PBEsol ΔSCF on r²SCAN+rVV10 geometries predicts that a surface Hf atom (bonded to 3 O and 4 F, and to N of the adsorbate; 2.1 Å below the adsorbate-free surface's top heavy atom) beside intact adsorbed pyridine on fluorinated monoclinic HfO2(-111), with 18.3 F per nm² (coverage 0.76 per nm²) (remark: its lab check passed, but had no case like this; the surface is metastable, as it has a lower form; a bond of the surface opens; less sure for a transition metal in a compound) has a core-level Hf 4f7/2 binding-energy shift (relative to the substrate's own line) of 0.84 eV.

LAK on r²SCAN geometries gives an In atom (neighbours O at 2.15, 2.15, 2.28, 2.28 and 2.43 Å; nearest metal Zn at 2.98 Å; 1.89 Å from the defect) with the most spin in its sphere at an O vacancy (charge +1; the missing O was bonded to 1 In, 1 Ga and 1 Zn; nearest metals In at 1.9 Å, Zn at 2.1 Å, Ga at 2.3 Å, In at 3.0 Å and In at 3.4 Å) in amorphous InGaZnO4 (a-InGaZnO4) (remark: a learned potential made the glass; it may ionize in a larger cell; this form is never the stable one in HSE06) a net s spin on the atom (in its PAW sphere) of 0.116 electrons, a net p spin on the atom (in its PAW sphere) of 0.050 electrons and a net d spin on the atom (in its PAW sphere) of 0.000 electrons.

optB88-vdW//rev-vdW-DF2 gives the surface reaction Al(C2H5)(acac)(ads) → Al(C2H5)(ads) + acac(ads) on Al/Sc-terminated Al3Sc(111) (acac: acetylacetonate) (remark: this method puts whole depositions too far uphill) a reaction energy (each species adsorbed separately) of 0.13 eV.

PBE0-D3(BJ)//ωB97X-D3(BJ) predicts that the gas-phase dissociative ionization e⁻ + MoCl2(NCMe) → MoCl(NCMe)⁺ + Cl + 2 e⁻ (NCMe: acetonitrile) (remark: not checked against measurements) has a thermochemical threshold energy at 0 K of 11.03 eV.

TASK on r²SCAN geometries gives zinc-blende SiC (3C, F-43m) containing 7.6×10²⁰ In atoms/cm³ in place of 1.56% of the C atoms (neutral dopants in a periodic supercell, undoped r2SCAN lattice parameters, without SOC) (remark: not checked against measurements) a band velocity relative to the undoped band's (corrected for the array's band folding, valence band, at the level that one hole per dopant would reach) of 0.87, a spectral weight kept by the unfolded band (valence band, at the level that one hole per dopant would reach) of 81 %, a share of the band on In (valence band, at the level that one hole per dopant would reach) of 0.6 % and a share of the band on the replaced atom before doping (valence band, at the level that one hole per dopant would reach) of 1.1 %.

HSE06 ΔSCF on r²SCAN+rVV10 geometries predicts that a surface N atom (bonded to 3 Al, and to C of the adsorbate; 0.2 Å above the adsorbate-free surface's top heavy atom) beside intact adsorbed acetylacetone (enol) on bare AlN(10-10) surface (surface coverage 1.08 nm⁻²) (remark: its lab check passed, but had no case like this; at best metastable, as a reacted form is lower) has a core-level N 1s binding energy (from the vacuum level of the adsorbate-free surface, calibrated to one measured line) of 402.63 eV and a core-level N 1s binding-energy shift (relative to the substrate's own line) of 1.51 eV.

TASK on r²SCAN geometries predicts that diamond (Fd-3m structure) in which nitrogen substitutes for 1.56% of the carbon atoms (2.8×10²¹ impurities per cubic centimeter) (non-SOC calculation, ordered array of charge-neutral dopants, undoped r2SCAN cell parameters, dopant point group 3m) (remark: not checked against measurements; other states lie between the host-like edges) has a calculated change in the band gap on doping (between the host-like band edges) of -0.054 eV.

PBEsol ΔSCF on r²SCAN+rVV10 geometries gives an F atom (in F2N; bonded to N; one of 2 alike) of reacted NF3 (split into CH3F2N (with CH3 from the slab, with no bond to the surface) and F (on Si)) on amorphous SiO2 with 4.1 Si-CH3 per nm² (coverage 0.69 per nm²) (remark: not checked against measurements; one small patch, and a learned potential made the glass; other products may be lower) a core-level F 1s binding-energy shift (relative to F bonded to N in gaseous NF3) of -2.30 eV.

LAK on r²SCAN geometries predicts that an O atom (neighbours Ga at 1.87 Å (which has 4 O), Zn at 1.96 Å (4 O), Zn at 1.99 Å (4 O), Zn at 2.12 Å (4 O); 3.94 Å from the defect) at an O vacancy (charge +2; the missing O was bonded to 2 In and 2 Zn; nearest metals In at 2.0 Å, Zn at 2.4 Å, In at 2.5 Å, Zn at 3.2 Å and Zn at 3.3 Å) in amorphous 1:1:2 indium-gallium-zinc oxide (remark: such values missed their lab check; a learned potential made the glass; includes a lasting rearrangement of the glass) has a quadrupole coupling C_Q of ¹⁷O of -2.73 MHz and a field-gradient asymmetry η of 0.56.

rev-vdW-DF2 gives CH3CH(CH3)NH2 on the (111) surface of rhodium (remark: this method missed its lab check on binding energies) a harmonic free energy of adsorption at 10 Pa (200 °C) of -0.15 eV, a harmonic free energy of adsorption at 10 Pa (300 °C) of 0.11 eV and a harmonic free energy of adsorption at 10 Pa (400 °C) of 0.36 eV.

hybrid DFT (HSE06) predicts that Fe on Si's site in diamond cubic Si (Fd-3m) (charge +1, spin 3/2, about Cs symmetry, nucleus: Si with 4 Si at 2.35 to 2.38 Å, 3.92 Å from the atom with the most spin) (remark: not fully relaxed; may be spin-contaminated; not a gapped ground state in this method; sensitive to the k-mesh; the isotropic part lacks core polarization) has a principal ²⁹Si hyperfine value (smallest in size) of -5.38 MHz, a principal ²⁹Si hyperfine value (middle in size) of -5.53 MHz and a principal ²⁹Si hyperfine value (largest in size) of -7.46 MHz.

RPBE//rev-vdW-DF2 gives the reaction Mo(N(CH3)2)4* + H* → Mo(N(CH3)2)3* + HN(CH3)2* on Mo(321) (remark: this method puts whole depositions too far uphill) a reaction energy (each species adsorbed separately) of -1.29 eV.

transition-state theory on r²SCAN+rVV10 predicts that the reaction O-[C4H12NSi]* + Hf(NMe2)4 → O-Hf(NMe2)3* + [C4H12NSi]NMe2* (Hf(NMe2)4 = tetrakis(dimethylamido)hafnium) at a full inhibitor layer of bis(dimethylamino)dimethylsilane (bound by SiMe2(NMe2)2 + H* → SiC4H12N* + C2H7N; 2.0 per nm²), less one molecule per cell, on a-TiO2 (4.1 OH/nm²) (1.46 nm² supercell, gas pressure 10 Pa) (remark: not checked against measurements; from a constrained structure, not a true saddle; one patch of a glass that a learned potential made; the product can fall back, so it assumes a further step that takes 1 s; the true top may be higher; with estimated vibrations) has a log10 of the net rate per site in s⁻¹, ignoring competing reactions (150 °C) of -9.4, a log10 of the net rate per site in s⁻¹, ignoring competing reactions (250 °C) of -7.1 and a log10 of the net rate per site in s⁻¹, ignoring competing reactions (350 °C) of -8.8.

DFT-PBEsol gives polar orthorhombic ZrO2 (space group Pca2_1) with 3.12% of the cations replaced by Ca and 6.25% by Ta (fully relaxed Zr29Ta2CaO64 supercell, one special quasi-random structure) a mean static permittivity (at fixed strain) of 26.6, a static permittivity along the long axis a (at fixed strain) of 23.0, a static permittivity along b (at fixed strain) of 29.5 and a static permittivity along the polar axis c (at fixed strain) of 27.3.

r²SCAN-D4//ωB97X-D3(BJ) predicts that dissociative electron ionisation of an isolated VO2Cl molecule into VOCl⁺, atomic oxygen and 2 outgoing electrons (remark: not checked against measurements; an electronic state is unsure) has a thermochemical threshold energy at 0 K of 14.43 eV.

hybrid DFT (HSE06) predicts that the O_Ge defect in Ge (lowest-energy configuration for each charge state) has a change in formation energy at a hydrostatic volume change of -1.5% (charge 0) of -106 meV, a change in formation energy at a hydrostatic volume change of +1.5% (charge 0) of 89 meV, a change in formation energy at -2% biaxial strain in the (001) plane in the most favourable orientation (charge 0) of -611 meV, a change in formation energy at +2% biaxial strain in the (001) plane in the most favourable orientation (charge 0) of -39 meV, a change in formation energy at -1% strain under uniaxial stress along [110] in the most favourable orientation (charge 0) of -148 meV and a change in formation energy at +1% strain under uniaxial stress along [110] in the most favourable orientation (charge 0) of -8 meV.

transition-state theory on ωB97M-V//r²SCAN+rVV10 gives trimethoxy(propyl)silane adsorbed on native oxide of tungsten, modeled as amorphous WO3 with 4.1 OH per nm² (1.46 nm² supercell, gas pressure 10 Pa) (remark: not checked against measurements; one patch of a glass that a learned potential made) a log10 of the equilibrium fractional coverage by the intact molecule, ignoring reactions (250 °C) of -4.5.

HSE06 on r²SCAN geometries predicts that monoclinic β-Ga2O3 (C2/m) with 8.33% of the Ga atoms replaced by La (3.2×10²¹ cm⁻³) (neutral dopants periodically arranged on sites with 6-fold oxygen coordination, undoped lattice constants from r2SCAN, SOC omitted) (remark: not checked against measurements; other states lie between the host-like edges) has a calculated gap between the doped cell's filled and empty bands (at the sampled k-points) of 4.349 eV.

scalar-relativistic r²SCAN gives an isolated neutral P–Zn atom pair (lowest-energy electronic state found) a highest occupied orbital energy (1.8 Å apart) of -5.05 eV, a highest occupied orbital energy (2 Å apart) of -4.80 eV and a highest occupied orbital energy (2.2 Å apart) of -4.80 eV.

HSE06 (relaxed in HSE06) gives O_i in a-In-Zn-O (In:Zn = 5:1) (site hosting a peroxo group at defect charge 0, each O bound to two In (2.12, 2.19 Å for one and 2.18, 2.42 Å for the other), Fermi level at the bottom of the conduction band, with respect to 1/2 O2) (remark: a learned potential made the glass; not checked against measurements, and a related check on crystals missed; one site in one model) a formation energy (charge 0) of 0.75 eV and a formation energy (charge -1) of 0.97 eV.

ωB97M-V/SMD//B3LYP-D4 gives the intermediate in the aqueous oxidation of the Ge-Si bond of Ge(SiH3)2(OH)-SiH3 (a cluster model of SiGe) by peracetic acid (3 further explicit waters, etchant at 1 mol/L, multistep oxidation; at this point: with the bond whole) a Ge-Si Wiberg bond order (bond to the leaving group) of 0.86, an intrinsic atomic orbital charge on the central Ge of 0.20 e and an intrinsic atomic orbital charge on the leaving Si of 0.61 e.

HISS predicts that O_i in a-Ga-Zn-O (Ga:Zn = 1:1) (at a site where it rests at charge 0 as a peroxide ion, with O bonded to Ga at 1.94 Å, Zn at 2.05 Å, Zn at 2.06 Å, and O bonded to Zn at 1.95 Å, Zn at 2.33 Å, Zn at 2.41 Å) (remark: a learned potential made the glass; not checked against measurements, and a related check on crystals missed; one site in one model) has a transition level below conduction band (0/-2) of 1.77 eV and a transition level above valence band (0/-2) of 1.69 eV.

ωB97M-V/C-PCM//B3LYP-D4 predicts that the aqueous cleavage of the Si-Si bond of Si(SiH3)(OH)2-SiH3 (a cluster model of silicon) by HO2⁻ (keeping its O-O bond) (3 further explicit waters, etchant at 1 mol/L, associative path) (remark: this method missed its lab check) has a Gibbs energy barrier at 25 °C (largest rise from the reactants or any minimum reached first) of 28.4 kJ/mol and a log10 of the Eyring rate per bond in s⁻¹ (25 °C, 1 mol/L of etchant) of 7.8.

r²SCAN-D4//ωB97X-D3(BJ) predicts that the dissociative (e,2e) ionization of gas-phase Sb(NH2) to NH2⁺ and neutral Sb (remark: not checked against measurements; a ground state's spin is unsure) has a thermochemical threshold energy at 0 K of 13.38 eV.

harmonic transition-state theory on optB88-vdW//rev-vdW-DF2 gives the elementary step cyclo[CH2CH2CHCHCH2CHCHCH]* + O* -> cyclo[CH2CHCHCH2CHCHCHCH]* + OH* on the Cu(111) surface (remark: the same calculation in rev-vdW-DF2 missed its lab check on barriers) a log10 of the forward rate constant in s⁻¹ (200 °C, per site at unit coverages) of 8.2, a log10 of the forward rate constant in s⁻¹ (300 °C, per site at unit coverages) of 9.1, a log10 of the forward rate constant in s⁻¹ (400 °C, per site at unit coverages) of 9.6 and a log10 of the backward rate constant in s⁻¹ (300 °C, per site at unit coverages) of 7.3.

DFT (LDA) predicts that wurtzite ZnS with Mg on 8.33% of the cation sites (stress-free, one quasi-random Zn44Mg4S48 cell) (remark: not checked against measurements) has a static permittivity perpendicular to c (at fixed strain) of 8.34, a static permittivity along c (at fixed strain) of 8.84, an optical permittivity perpendicular to c of 5.90 and an optical permittivity along c of 6.03.

LAK + Boltzmann transport with a constant relaxation time gives HfPtAl (P-62c) (r2SCAN structure) (remark: the same calculation in r2SCAN missed its lab check on Hall coefficients for a constant mean free path; so anisotropic that a polycrystal's value can lie far from the mean) an ordinary weak-field Hall coefficient at 295 K (negative if electron-like) (field along a) of 2.99 ×10⁻¹⁰ m³/C, an ordinary weak-field Hall coefficient at 295 K (negative if electron-like) (field along c) of 62.1 ×10⁻¹⁰ m³/C and an ordinary weak-field Hall coefficient at 295 K (negative if electron-like) (averaged over directions) of 22.7 ×10⁻¹⁰ m³/C.

PBE0-D3(BJ) on r²SCAN+rVV10 geometries gives the reaction B-O + NH3 → B-NH2 + H-O of one molecule with one B-O bond in borosilicate glass (Si30B8O72 model, Si:B = 15:4) (one representative bond, r = 1.36 Å, attacked atom B (neighbors O ×3), leaving atom O (neighbors B ×1, Si ×1, bond angle 145°)) (remark: the glass is a bond-switching model) a calculated gap of the cell at Γ (before the molecule comes) of 8.25 eV, a calculated gap of the cell at Γ (with the molecule beside it, before it reacts) of 7.83 eV, a calculated gap of the cell at Γ (at the transition state) of 7.30 eV and a calculated gap of the cell at Γ (in the product) of 7.51 eV.

harmonic transition-state theory on optB88-vdW//rev-vdW-DF2 gives the decomposition CHNH* → CNH* + H* over Ni-terminated δ-Ni2Si(100), indexed with b < a < c (remark: the same calculation in rev-vdW-DF2 missed its lab check on barriers) a log10 of the forward rate constant in s⁻¹ (200 °C) of 4.0, a log10 of the forward rate constant in s⁻¹ (300 °C) of 5.8, a log10 of the forward rate constant in s⁻¹ (400 °C) of 7.1 and a log10 of the backward rate constant in s⁻¹ (300 °C, per site at unit coverages) of 7.4.

r²SCAN+rVV10 on rescaled rev-vdW-DF2 geometries predicts that Al/Ir-terminated IrAl(110) with one Ir atom 2.3 Å below the surface replaced by Ni (remark: the same calculation in rev-vdW-DF2 missed its lab check on pure metals) has a substitution energy (Ni taken from ferromagnetic solid Ni, Ir returned to solid Ir) of 0.67 eV and a segregation energy (from the like site 4.4 Å deep, negative if this site is favored) of -0.29 eV.

r²SCAN ΔSCF predicts that an O atom (bonded to 5 Ti at 2.06 to 2.27 Å; 0.1 Å from the defect's centre; in the electrode's outer plane) at an N vacancy (in the electrode's outer plane) in a stack of amorphous Al2O3 film with TiN(001) top and bottom electrodes and 5.2 × 10¹⁴ cm⁻² of extra oxygen (remark: atoms' shifts narrowly missed their lab check; one small model of the interface; the stack has a lower, rebuilt form; includes a wider rearrangement of the stack; atoms move off their sites) has a core-level O 1s binding-energy shift (relative to the same atom without the defect) of 0.63 eV.

ωB97M-V/SMD//B3LYP-D4 predicts that the first transition state in the aqueous cleavage of the Si-N bond of Si(NHSiH3)3-NH2 (a cluster model of silicon nitride) by F⁻ (3 further explicit waters, etchant at 1 mol/L, associative path; at this point: Si-F forms) has a Si-N Wiberg bond order (bond to the leaving group) of 0.73, an intrinsic atomic orbital charge on the central Si of 1.72 e, an intrinsic atomic orbital charge on the leaving N of -0.99 e and a Si-F Wiberg bond order (forming bond) of 0.20.